In2Ga3As3Sb2 (R3m), -0.75% uniaxial strain along [0001]; r2SCAN meta-GGA; lattice constant a 4.272 Å; lattice constant c 52.08 Å; density 5.489 g/cm³; mean distance to the nearest neighbour 2.555 Å; shortest distance from Sb to its first shell of neighbours 2.631 Å; longest distance from Sb to its first shell of neighbours 2.792 Å
Be4FeSn (F-43m); r2SCAN meta-GGA; electron effective mass 0.18 m_e
CH3Cl3Sn (Pnma), +1.2% shear strain between [001] and [010]; HSE06+D3(BJ); electron effective mass 0.70 m_e
BaMgSi (P63/mmc); r2SCAN meta-GGA (remark: without LO-TO splitting); highest zone-center phonon 303 cm-1
cubic Laves phase ZrMn2; DFT (PBEsol); density 8.041 g/cm³; mean distance to the nearest neighbour 2.590 Å; lattice constant a 6.926 Å; mean distance from the Zr site to its 16 nearest neighbours 2.903 Å
Sr2Rh2Co (Immm); PET-OMat-S (machine-learned potential); shear modulus (Hill average) 22.88 GPa; Young's modulus (Hill average) 60.97 GPa; Poisson's ratio (Hill average) 0.332; longitudinal speed of sound in a polycrystal 3.724 km/s; transverse speed of sound in a polycrystal 1.866 km/s; elastic Debye temperature 221.6 K
Mg2PtSn (Cmc21); TM (remark: doubtful: it includes the strain energy of another functional's geometry); formation energy -0.55 eV/atom
Pb7S5Se2 (C2/m); PBE0; theoretical smallest direct gap 1.412 eV
V2Re7 (P-3m1), -2.4% biaxial strain in the (0001) plane; BLYP; volume 14.9 Å³/atom
Cd2WNbN4 (P-6m2); DFT (PBEsol); volume 11.5 Å³/atom
H8NC3Cl (P21/c), +2.4% uniaxial strain along [010]; HSE06 hybrid DFT; theoretical smallest direct gap 7.101 eV; hole mass (harmonic mean over directions) 3.183 m_e
monoclinic benzene (C6H6), at 0.5 GPa; PET-OMAD-S+D3(BJ) (machine-learned potential); lowest optical phonon at the zone centre (negative if imaginary) 48.67 cm⁻¹